DFT results

GGA-PBEsol gives the (010) surface of magnesium nickel phosphide (MgNi5P2) [Immm] (9.6 Å thin film) a vacuum work function of 4.19 eV.

rev-vdW-DF2 predicts that Pd substituting for Co in CoNiAs [F-43m] (1 in 8) (remark: doubtful: it includes the strain energy of another functional's geometry) has a ΔE_sub of 0.16 eV.

r²SCAN gives the intermetallic Hf2Zr7 (10-10) surface [P-62m] (14.9 Å thin film) a vacuum work function of 4.21 eV.

r²SCAN gives manganese iron rhodium silicide (MnFeRhSi) [F-43m] a DOS within ~0.4 eV of E_F of 0.598 states/eV per atom, a spin polarization near the Fermi level of 74.60 % and a largest atomic spin magnetic moment of 3.221 μB.

GGA-PBEsol predicts that a neutral Sn monovacancy (next to 1 As and 5 Sb) in AsSb2Sn3 [I4/mmm] (30 atoms/cell) has a DOS within ~0.4 eV of E_F of 0.515 states/eV per atom.

r²SCAN predicts that indium tantalate (InTaO4) [I4_1md] (remark: doubtful: two programs disagree under PBEsol) has an optical extinction coefficient at a wavelength of 193 nm of 1.372.

r²SCAN gives the intermetallic AgZnGa (11-20) surface [P3m1] (4.4 Å thin film) an average nearest-neighbor distance of 2.647 Å, an extent of the slab's atomic coordinates along the surface normal of 3.238 Å and a minimum nearest-neighbour distance of 2.608 Å.

HSE gives the (10-10) surface of lead cadmium selenide (Pb2CdSe3) [P-3m1] (3.6 Å thin film) an ionization potential (IP) of 4.84 eV.